compound; space group; system; method; result
SnNi5; No. 189; -; PBEsol+DMFT; "largest persistent d-electron local moment in the paramagnet 0.199 μ_B; largest instantaneous d-shell moment m_inst 1.012 μ_B; quasiparticle mass enhancement 1.863"
Ga3PAsSb; No. 156; -1% uniaxial strain along [0001]; GGA-PBEsol; "elastic strain energy 0.991 meV per atom; tension-positive uniaxial stress -1.238 GPa"